- one In atom on free-standing pristine monolayer 1T-PtSe2, where it lands, in a periodic sheet of 48 atoms: HSE06+rVV10 on r2SCAN+rVV10 geometries (remark: the spin state depends on the k-mesh) top filled electronic level, measured from the vacuum level on the side where the atom sits -4.42 eV, lowest unoccupied level relative to vacuum on the atom side -3.97 eV
- one Ti atom on free-standing monolayer 1H-MoSe2 with O in place of one Se of the upper face, where it lands from above, in a periodic sheet of 81 atoms: r2SCAN+rVV10 top filled electronic level, measured from the vacuum level on the side where the atom sits -4.28 eV, lowest unoccupied level relative to vacuum on the atom side -3.92 eV
- free-standing pristine monolayer 1H-WSe2, at 6% biaxial tension: HSE06+rVV10 on r2SCAN+rVV10 geometries absolute HOMO level on the vacuum scale -5.57 eV, E_LUMO − E_vac -4.47 eV
- one Na atom on a perfect, vacancy-free 1H-MoTe₂ ML sheet (freestanding), adsorption minimum, periodically repeated 63-atom sheet: HSE06+rVV10 on r2SCAN+rVV10 geometries (remark: the spin state depends on the k-mesh) top filled electronic level, measured from the vacuum level on the side where the atom sits -3.58 eV, lowest unoccupied level relative to vacuum on the atom side -3.09 eV
- one Cr atom on suspended single-layer 1H-WS₂ containing one W vacancy, adsorption minimum, periodically repeated 80-atom sheet: HSE06+rVV10 on r2SCAN+rVV10 geometries top filled electronic level, measured from the vacuum level on the side where the atom sits -6.14 eV, lowest unoccupied level relative to vacuum on the atom side -4.49 eV
- one Ni atom on free-standing pristine monolayer 1H-WSe₂, at 6% biaxial tension, adsorption minimum, periodically repeated 81-atom sheet: r2SCAN+rVV10 top filled electronic level, measured from the vacuum level on the side where the atom sits -5.32 eV, lowest unoccupied level relative to vacuum on the atom side -4.52 eV
- Zr adatom on free-standing single-layer 1H-MoS₂ with a 21.8° tilt boundary of 5- and 7-fold rings containing S-S bonds, adsorption minimum, periodically repeated 120-atom sheet: HSE06+rVV10 on r2SCAN+rVV10 geometries (remark: the cell has a second, opposite boundary) top filled electronic level, measured from the vacuum level on the side where the atom sits -5.42 eV, lowest unoccupied level relative to vacuum on the atom side -4.81 eV
- one Au atom on free-standing monolayer 1H-WS2 with one W vacancy, where it lands, in a periodic sheet of 80 atoms: HSE06+rVV10 on r2SCAN+rVV10 geometries top filled electronic level, measured from the vacuum level on the side where the atom sits -5.61 eV, lowest unoccupied level relative to vacuum on the atom side -4.72 eV